Computed values

crystal & space group & theory & highest polar longitudinal frequency [cm-1] \\
\hline
cubic Ba2PdZrO6 & Fm-3m & DFT (r2SCAN) & 698 \\